Computed values

Mg₅Ag₆Al intermetallic (C2/m, no. 12), Al_Ag⁰ defect (next to 6 Ag, 1 Al and 7 Mg), 24-atom simulation cell, with respect to the elemental phases | HSE06 hybrid DFT (remark: doubtful: it includes the strain energy of another functional's geometry) | E_form 0.72 eV
RuCuAl3 (I4mm), neutral Ru-on-Cu antisite, 25-atom cell, from the pure elements | DFT (PBEsol) | E_form -1.50 eV
Co4InSe8 (F-43m), neutral Se vacancy (4-fold site), 26-atom cell, from the pure elements | DFT-LDA (remark: doubtful: it includes the strain energy of another functional's geometry) | E_form 1.87 eV
MgRh₂NiC (magnesium rhodium nickel carbide) (P4/mmm, no. 123), Va_Mg⁰ defect, 30-atom simulation cell, with respect to the elemental phases | HSE06 hybrid DFT (remark: doubtful: it includes the strain energy of another functional's geometry) | E_form 3.93 eV
Ga₈TeSe₄S₃ (P3m1, no. 156), Va_Se⁰ defect (site 2 of 4), 48-atom simulation cell, with respect to the elemental phases | MACE-MPA-0 (machine-learned potential) (remark: doubtful: it includes the strain energy of another functional's geometry) | E_form 2.38 eV
Ga₃In₃P₄As₂ (Pmm2, no. 25), Va_In⁰ defect (next to 2 As and 2 P), 24-atom simulation cell, with respect to the elemental phases | r2SCAN meta-GGA | E_form 2.93 eV
Ti4NbMo3C4 (R3m), neutral Nb-on-Mo antisite, 24-atom cell, from the pure elements | DFT (PBEsol) | E_form -0.47 eV
Sc6As5Te (C2/m), neutral Te-on-Sc antisite (site 2 of 2), 36-atom cell, from the pure elements | PET-OMat-S (machine-learned potential) | E_form 5.02 eV
La2Pt2SbP (P3m1), neutral Sb-on-P antisite, 24-atom cell, from the pure elements | r2SCAN meta-GGA | E_form 0.44 eV
Ba₂PdCu₃Sb₄ (barium palladium copper antimonide) (P4̄m2, no. 115), Va_Sb⁰ defect (site 1 of 3), 30-atom simulation cell, with respect to the elemental phases | HSE06 hybrid DFT (remark: doubtful: it includes the strain energy of another functional's geometry) | E_form 0.79 eV
BaNi3Zn2 (P6/mmm), neutral Ne interstitial, 36-atom cell, from the pure elements | PET-MAD-S 1.6 (machine-learned potential) | E_form 1.80 eV
Y₂Sc₄InN₇ (yttrium scandium indium nitride) (C2/m, no. 12), Y_Sc⁰ defect (site 2 of 2), 42-atom simulation cell, with respect to the elemental phases | MACE-MPA-0 (machine-learned potential) | E_form 0.53 eV
WPd₆Zn intermetallic (P4/mmm, no. 123), W_Zn⁰ defect, 32-atom simulation cell, with respect to the elemental phases | BLYP (remark: doubtful: it includes the strain energy of another functional's geometry) | E_form 3.03 eV
TiV₃ intermetallic (Fm3̄m, no. 225), Va_V⁰ defect (next to 4 Ti and 4 V), V-rich case, periodic cell with 32 atoms | DFT-LDA (remark: doubtful: it includes the strain energy of another functional's geometry) | E_form 1.73 eV
Pt₅SnP (platinum tin phosphide) (P4/mmm, no. 123), Va_Pt⁰ defect (11-fold site), 28-atom simulation cell, with respect to the elemental phases | r2SCAN+SOC (remark: doubtful: it includes the strain energy of another functional's geometry) | E_form 0.42 eV
Ga8P5Sb3 (R3), neutral P interstitial, 32-atom cell, from the pure elements | DFT (PBEsol) | E_form 1.82 eV